Simulation summary

Sr8PdGe2 in C2/m by r2SCAN → average volume per atom 36.8 Å³ per atom